Calculated properties

LiBH4 (P6_3mc, hexagonal) was studied in DFT-r2SCAN, where its net magnetic moment μ equals 0.00 μB per atom.

PtCs2 (P6_3/mmc, hexagonal) was studied in DFT-HSE06, where its net magnetic moment μ equals 0.00 μB per atom.

Within DFT-r2SCAN, InNi4Yb (F-43m, cubic) is found to have a net magnetic moment μ of 0.13 μB per atom.

PuAsTe (P4/nmm, tetragonal) was studied in r²SCAN+rVV10, where its net magnetic moment μ equals 0.00 μB per atom.

Within r²SCAN+rVV10, VLaF7 (Pmmn, orthorhombic) is found to have a net magnetic moment μ of 0.00 μB per atom.

Within DFT-r2SCAN, CsAgCl2 (R-3m) is found to have a net magnetic moment μ of 0.00 μB per atom.

Tl3NbLu4 (I4/mcm, tetragonal) was studied in DFT-r2SCAN, where its net magnetic moment μ equals 0.12 μB per atom.

Within DFT-PBE, Au2K2TeSe (P-62m, hexagonal) is found to have a net magnetic moment μ of 0.00 μB per atom.